Computed values

formula & symmetry & system & experiment & functional & remark & result \\
\hline
Na6Li16Au7 & Fm-3m & - & - & DFT (r2SCAN) & - & calculated density 4.93 g/cc; energy of cohesion 2.26 eV per atom; DOS(E_F) 0.302 per eV per atom \\
MgSO4 (magnesium sulfate) & C2/m & (001) surface plane & - & r²SCAN+rVV10 & - & specific surface energy 0.59 J/m2 \\
(0001)-oriented Ni3ReTe8 surface & P-3m1 & slab: large & - & the study of adsorption in BEEF-vdW (on RPBE's structures) & - & Bayesian error estimate σ for the adsorption energy of hydrogen (BEEF-vdW) 0.17 eV; Bayesian error estimate σ for the adsorption energy of sulfur (BEEF-vdW) 0.25 eV; Bayesian error estimate (BEEF-vdW) for the difference in hydrogen and sulfur adsorption energies 0.11 eV \\
MnCo10Al9 & P21/m & - & - & DFT (r2SCAN) & the magnetic order is undecided & maximum magnetic moment on an individual atom 3.24 Bohr magnetons; saturation magnetization 0.00 T; absolute spin polarisation at the Fermi level 0.00 %; E(lowest non-FM order) − E(FM) -2 meV per magnetic atom \\
Cs3VMo2(SO4)6 & P-3 & gap: HSE06, wavelength: 589, thickness: 500 & - & an independent-particle absorption spectrum (r²SCAN+U, shifted to HSE06's gap) & - & theoretical blueshift of the optical absorption onset from the electronic band gap 0.62 eV; index of refraction n for 589 nm light 1.70; birefringence (λ = 589 nm) 0.005 \\
YPtAs & P-6m2 & - & - & DFT (r2SCAN) & - & bulk modulus B 121 GPa \\
Ba5FeMo4O20 & I41/a & - & - & r²SCAN+U & the magnetic order is undecided & maximum magnetic moment on an individual atom 1.45 Bohr magnetons; saturation magnetization 0.00 T; E(lowest non-FM order) − E(FM) 0.0 meV per magnetic atom \\
(130)-oriented GdRu2Si surface & Cmcm & - & - & DFT (r2SCAN) & - & work function Φ 3.75 eV \\
(100)-oriented AcCoSi surface & P213 & spin-restricted & - & DFT (r2SCAN) & - & specific surface energy 1.36 J/m2 \\
CuZrTaS5 & Cmc21 & neutral V(Cu) center, copper-rich environment & - & DFT (r2SCAN) & - & E_f 1.41 eV \\
(11-2)-oriented Y2MgNiO6 surface & P21/c & on: anion, u: Ni 4 & - & r²SCAN+U with 4 eV on Ni & - & anion-site hydrogen adsorption energy ΔE_ads -2.71 eV \\
(110)-oriented cubic strontium zirconate surface & - & - & - & DFT (r2SCAN) & may be polar & specific surface energy 3.63 J/m2 \\
Sr32Mg15SiP32 & Cm & - & - & LAK & - & ΔH_f -1.15 eV per atom \\
CsGaAl2As2Te2 & R3m & - & - & HSE06+D3 & - & average volume per atom 28.5 Å^3/atom \\
Sr3Po2Br2 & R-3m & - & - & r²SCAN+rVV10 & - & ΔH_f -2.03 eV per atom \\
Ti14Sn4TaMoO40 & P-1 & - & - & DFT (r2SCAN) & - & bulk modulus B 197 GPa \\
In8Ga16PN23 & Pm & - & - & hybrid DFT (HSE06) & - & average volume per atom 12.9 Å^3/atom \\
Hf2S (dihafnium sulfide) & P63/mmc & - & density = 11 g/cm³ (x-ray) & DFT (r2SCAN) & - & calculated density 11.11 g/cc; energy above the convex hull of competing phases -44 meV atom⁻¹; energy of cohesion 6.40 eV per atom; DOS(E_F) 0.37 per eV per atom \\
CrTi2NbN4 & Cmmm & - & - & DFT (r2SCAN) & - & ΔH_f -1.43 eV per atom \\
Hg26SiCS26 & R3m & - & - & HSEsol & - & theoretical energy gap 0.48 eV \\
GaAl4P5 & Cmc21 & - & - & DFT (r2SCAN) & - & bulk modulus B 90 GPa \\
BaLaAlHfO6 & R3 & - & - & DFT (r2SCAN) & - & ΔH_f -3.55 eV per atom \\
Ba6Ir5Te16 & C2/m & - & - & DFT (r2SCAN) & - & average volume per atom 33.2 Å^3/atom \\
(115)-oriented Ni3Al2Si3 surface & Pmmn & spin-restricted & - & DFT (r2SCAN) & - & specific surface energy 1.66 J/m2 \\
(113)-oriented HfTa3Ni2 surface & Fmm2 & spin-restricted & - & DFT (r2SCAN) & - & specific surface energy 2.54 J/m2 \\
Ca4H5(NH)(NH2) & Cm & - & - & DFT (r2SCAN) & - & average volume per atom 12.1 Å^3/atom \\
Sr7Mg4Cd13As16 & P-3m1 & - & - & r²SCAN+rVV10 & - & average volume per atom 25.0 Å^3/atom \\
La3FeO6 & Cmc21 & - & - & hybrid DFT (HSE06) & - & average volume per atom 15.8 Å^3/atom \\
FeMoO4Cl & P4/nmm & - & - & r²SCAN+U+rVV10 & - & maximum magnetic moment on an individual atom 3.93 Bohr magnetons; saturation magnetization 0.00 T; E(lowest non-FM order) − E(FM) -38 meV per magnetic atom \\
Zn2TeSe & R3m & - & ZnSe0.5Te0.5 (alloy, F-43m): band gap = 2.12 eV & hybrid DFT (HSE06) & - & theoretical direct band gap 1.51 eV; theoretical band gap in the presence of spin-orbit coupling 1.22 eV \\
orthorhombic ZnSnN2 & Pna21 & - & - & DFT (r2SCAN) & - & calculated density 6.54 g/cc; energy above the convex hull of competing phases -71 meV atom⁻¹; energy of cohesion 3.67 eV per atom \\
Na2ZrSnTe4 & P2/c & - & - & r²SCAN+rVV10 & - & calculated density 5.26 g/cc; energy above the convex hull of competing phases -5 meV atom⁻¹; energy of cohesion 3.64 eV per atom \\